DFT-HSE06 predicts that bismuth atom replacing molybdenum in a free-standing 2H-MoTe2 monolayer (remark: not checked against measurements) has a formation energy when neutral (from solid Bi and bcc Mo) of 4.03 eV.
DFT-HSE06 predicts that Ni_ad on free-standing 1L 2H-MoS2 at ε_biax = −2% (remark: a hybrid suits the metal reservoir poorly; not checked against measurements) has a formation energy of the neutral defect relative to bulk fcc Ni of 1.57 eV.
rev-vdW-DF2 gives magnesium atom replacing molybdenum in a free-standing 2H-MoSe2 monolayer (remark: not checked against measurements) an E_f(q = 0), μ_Mg = μ(hcp Mg), μ_Mo = μ(bcc Mo) of 2.95 eV.
rev-vdW-DF2 gives an adatom of Nb on free-standing monolayer 2H-WS2 (remark: the same atoms are lower as another defect; not checked against measurements) an E^f[D^0] with bcc Nb as the Nb reservoir of 4.90 eV.
DFT-HSE06 predicts that H-adatom-decorated Sn_W in isolated 1L 2H-WSe2 (remark: the same atoms are lower as another defect; not checked against measurements) has a formation energy when neutral (from α-Sn, H2 gas and bcc W) of 4.85 eV.